Crystal & Space group & Case & Method & Remark & Result \\
\hline
K$_3$AuGe$_4$ & Pmmn & - & r2SCAN meta-GGA & - & m$_h$* (harmonic average over directions) 0.493 mₑ \\
CClN & I4mm & - & TASK & doubtful & m$_h$* (harmonic average over directions) 1.791 mₑ \\
RbCdBiBr$_6$ & P312 & - & TM & doubtful & m$_h$* (harmonic average over directions) 7.122 mₑ \\
monoclinic AgCNS & - & - & DFT (PBEsol) & - & m$_h$* (harmonic average over directions) 1.053 mₑ \\
ordered MgMnS$_{1.5}$Se$_{0.5}$ & Cm & uniaxially strained by +2% along [001] & DFT (PBEsol) & - & m$_h$* (harmonic average over directions) 1.209 mₑ; largest atomic spin magnetic moment 4.090 μB; E$_{strain}$ 1.523 meV per atom; stress along the uniaxial loading direction (positive for tension) 1.159 GPa \\
Y$_2$MoO$_6$ & Ccce & - & DFT (PBEsol) & doubtful & m$_h$* (harmonic average over directions) 1.553 mₑ \\
GaAl$_5$P$_4$As$_2$ & Cm & +1% (001) biaxial strain & DFT-LDA & - & m$_h$* (harmonic average over directions) 0.333 mₑ; E$_{strain}$ 1.951 meV per atom; mean in-plane stress σ$_∥$ (positive = tensile) 1.489 GPa \\
Na$_2$SiMoN$_4$ & I$\bar{4}$ & +4.5% (001) biaxial strain & HISS & doubtful & m$_h$* (harmonic average over directions) 1.828 mₑ \\
Li$_2$SnF$_6$ & R3 & - & HSE06 hybrid DFT & doubtful & m$_h$* (harmonic average over directions) 5.637 mₑ \\
C$_3$H$_9$In & P4$_2$/n & external pressure of 1.5 GPa & DFT-LDA & doubtful & m$_h$* (harmonic average over directions) 1.450 mₑ \\
Pb3Zn3Se5Te & P3m1 & - & DFT (PBEsol) & - & m$_h$* (harmonic average over directions) 0.636 mₑ \\
Mg$_2$AlVO$_6$ & R3 & - & DFT (PBEsol) & - & m$_h$* (harmonic average over directions) 1.337 mₑ; shear modulus (VRH average) 89.38 GPa; VRH Young's modulus 228.6 GPa; elastic stiffness coefficient c$_{11}$ 333.7 GPa; elastic stiffness coefficient c$_{12}$ 135.6 GPa \\
CsO2Cl & Cmcm & -3% biaxial strain in the (100) plane & DFT (PBEsol) & - & m$_h$* (harmonic average over directions) 1.951 mₑ; E$_{strain}$ 2.606 meV per atom; mean in-plane stress σ$_∥$ (positive = tensile) -0.520 GPa \\
LaAlF$_6$ & Fm$\bar{3}$m & uniaxially strained by +1% along [110] & HSE06 hybrid DFT & doubtful & m$_h$* (harmonic average over directions) 5.843 mₑ \\
MgGa$_2$SnN$_4$ & Pmm2 & - & r2SCAN meta-GGA & doubtful & m$_h$* (harmonic average over directions) 1.212 mₑ \\
NaCoCl$_3$ & Cmc2$_1$ & - & r2SCAN+D3(BJ) & - & m$_h$* (harmonic average over directions) 4.006 mₑ; largest atomic spin magnetic moment 2.587 μB \\